Calculated properties

Compound  Space group  Case  Method  Remark  Highest zone-center phonon [cm-1]
GaAl3SbAs3  R3m  -3.6% uniaxial strain along [1-100]  LDA  without LO-TO splitting  375